First-principles data

barium cobalt phosphide (BaCoP) [Cmce, No. 64]
functional: r²SCAN
states at the Fermi level per eV per atom of its element (Ba 5d): 0.28
states at the Fermi level per eV per atom of its element (Co 3d): 0.45
states at the Fermi level per eV per atom of its element (P 3p): 0.18

potassium mercury indium chloride (KHgInCl6) [P-31c, No. 163]
functional: r2SCAN+rVV10
nearest neighbours (In–Cl): 2.53 Å
nearest neighbours (Hg–Cl): 2.67 Å
nearest neighbours (K–Cl): 3.08 Å

molybdenum iridium silicide (MoIrSi) [Pnma, No. 62]
functional: r²SCAN
states at the Fermi level: 0.27 per eV per atom

cesium thallium silver bromide (Cs2TlAg2Br7) [I4/mmm, No. 139]
functional: r2SCAN+rVV10
interband ε2 (0.5 eV): 6.7
interband ε2 (0.75 eV): 5.1
interband ε2 (1 eV): 6.1
interband ε2 (1.25 eV): 6.1
interband ε2 (1.5 eV): 3.5
interband ε2 (2 eV): 0.84